Simulation summary

When Fe3CoPd2 (P4/mmm, tetragonal) is calculated with r2SCAN meta-GGA, the V/N is 13.0 Å³ per atom.
When La2YRu3Si6 (C2/m) is calculated with GGA-PBEsol, the theoretical band gap is 0.00 eV.
We ran r2SCAN meta-GGA on Cd2SeO (P-4m2, tetragonal) and found that its mass per unit volume is 6.087 g/cm^3, its mean NN distance is 2.346 Å, its average distance between Se and its 4 nearest neighbours is 2.618 Å and its average distance between O and its 4 nearest neighbours is 2.255 Å.
We ran GGA-PBEsol on Ta2FeZn3 (R-3m, rhombohedral) (fixed Zr2FeZn3 cell) and found that its mean NN distance is 2.682 Å and its mean Ta-site bond distance (CN = 16) is 3.010 Å.